DFT-LDA gives the (001) face of scheelite-type CaZnF4 (t_film = 5.5 Å) an ionization potential (IP) of 8.40 eV.
PBE+D3(BJ) predicts that the (11-20) face of InGaAlP3 (space group P3m1, trigonal) (t_film = 7.9 Å) has an ionization potential (IP) of 5.48 eV.
r2SCAN+D3(BJ) predicts that Na substituting for Ca in SrCaTi2O6 (space group I-42m) (1 in 4) (remark: doubtful) has a cell spin magnetic moment of 0.328 μB and a largest atomic spin magnetic moment of 0.024 μB.
r2SCAN meta-GGA gives a sheet of InGa2Se2S a CBM depth below vacuum of 3.85 eV.
rigid-ion Morse (force field) predicts that MgZnGeSiO6 (space group R3, rhombohedral) has a mean atomic volume of 9.5 A^3/atom.
PET-MAD-S 1.6 (machine-learned potential) predicts that a nanosheet of AuSbS2 (space group P4mm, tetragonal) (layer number N = 1) (remark: doubtful: it includes the strain energy of another functional's geometry) has an enthalpy of formation of 0.13 eV per atom.
rev-vdW-DF2 predicts that a sheet of Hf2S2SeTe (space group Pm) (2 layers) (remark: doubtful: the gap is so narrow that the bands may be crossed or inverted) has a calculated minimum direct band gap of 0.158 eV.
MS2 gives Al3Ga2P4Sb (space group Cm) a reciprocal of the direction-averaged inverse hole effective mass of 0.355 m_e.